First-principles data

[r²SCAN shifted to the HSE06 gap] CuWO4 (P-1): refractive index at long wavelengths = 2.01, electronic permittivity = 4.03, refractive index at 589 nm = 2.06, birefringence at long wavelengths = 0.152, birefringence at 589 nm = 0.178, Abbe number = 24
[r²SCAN+rVV10 shifted to the HSE06 gap] Cd5ZnBr12 (C2/m): refractive index at long wavelengths = 2.00, electronic permittivity = 4.02, refractive index at 589 nm = 2.06, birefringence at long wavelengths = 0.034, birefringence at 589 nm = 0.036, Abbe number = 26
[r²SCAN shifted to the HSE06 gap + SOC] LaBiSe3 (Cmcm): refractive index at long wavelengths = 3.64, electronic permittivity = 13.2, refractive index at 589 nm = 4.34, birefringence at long wavelengths = 0.253, birefringence at 589 nm = 0.955, onset of direct absorption at 1 per μm = 0.71 eV
[r²SCAN+rVV10 shifted to the HSE06 gap] MgInF3 (C2/m): refractive index at long wavelengths = 1.94, electronic permittivity = 3.76, refractive index at 589 nm = 2.12, birefringence at long wavelengths = 0.366, birefringence at 589 nm = 0.586, Abbe number = 6.0
[r²SCAN+rVV10 shifted to the HSE06 gap] Pr2GeBr2 (P-3m1): refractive index at long wavelengths = 3.61, electronic permittivity = 13.1, refractive index at 589 nm = 2.23, birefringence at long wavelengths = 1.183, birefringence at 589 nm = 1.576, onset of direct absorption at 1 per μm = 0.72 eV
[r²SCAN+rVV10 shifted to the HSE06 gap] K3Tb2BiTe6 (C2/m): refractive index at long wavelengths = 2.70, electronic permittivity = 7.29, refractive index at 589 nm = 3.07, birefringence at long wavelengths = 0.226, birefringence at 589 nm = 0.387, Abbe number = 5.0
[r²SCAN+rVV10 shifted to the HSE06 gap] RbZrCl5 (C2/c): refractive index at long wavelengths = 1.83, electronic permittivity = 3.36, refractive index at 589 nm = 1.89, birefringence at long wavelengths = 0.092, birefringence at 589 nm = 0.111, Abbe number = 21
[r²SCAN shifted to the HSE06 gap] Pb2PuO5 (C2/m): refractive index at long wavelengths = 2.28, electronic permittivity = 5.22, refractive index at 589 nm = 2.40, birefringence at long wavelengths = 0.223, birefringence at 589 nm = 0.244, onset of direct absorption at 1 per μm = 2.68 eV